Simulation summary

We ran r2SCAN on Ir on Ga's site in zinc-blende GaAs (F-43m) (charge +2) (remark: such values missed their lab check; one k-point can split like atoms by about 0.3 eV) and found that its initial-state As 3d BE shift vs. the perfect crystal (avg. of 4 atoms, 2.4 Å from defect center) is 0.92 eV.